Computed values

compound, symmetry, system, method, remark, ¹¹⁵In isotropic hyperfine constant [MHz], axial hyperfine parameter b for indium-115 (with A∥ = a + 2b) [MHz]
bixbyite In2O3, Ia-3, "Ru on In's site, charge +1, spin 1, on the In site with 6 O at a mean 2.18 Å, about Ci symmetry, nucleus: In with 6 O at 2.12 to 2.30 Å, 3.34 Å from the atom with the most spin, mean of 2 alike", r2SCAN on HSE06 geometries, the isotropic part lacks core polarization, 85.0, 3.24
monoclinic indium gallium zinc oxide (InGaZnO4), P2/m, "Sn_Ga–Li_Zn complex, Ga and Zn ordered in rows, charge +1, spin 1/2, about C1 symmetry, nucleus: In with 6 O at 2.15 to 2.24 Å, 4.61 Å from the atom with the most spin", PBEsol on HSE06 geometries, the isotropic part lacks core polarization, -32.3, 0.76
indium phosphide (InP), -, "V_P–C_P complex, charge +1, spin 1/2, about Cs symmetry, nucleus: In with 3 P at 2.52 Å, 4.43 Å from the atom with the most spin, mean of 2 alike", r2SCAN on HSE06 geometries, this charge is never the stable one; the isotropic part lacks core polarization; in a test radical the isotropic part was over 25% off the all-electron value, 80.0, 38.7
ferroelectric orthorhombic HfO2, -, "In_Hf center, charge -2, spin 1/2, about C1 symmetry, nucleus: In with 5 O at 2.15 to 2.41 Å, part of the defect and with the most spin", PBEsol on HSE06 geometries, this charge is never the stable one; the electron may be partly the host's own; the isotropic part lacks core polarization, 11278, 15.7
rutile SnO2, P42/mnm, "In_Sn–Al_Sn complex, charge -1, spin 1/2, about Cs symmetry, nucleus: In with 6 O at 2.11 to 2.31 Å, part of the defect, 2.31 Å from the atom with the most spin", DFT-HSE06, the isotropic part lacks core polarization, -50.4, -2.06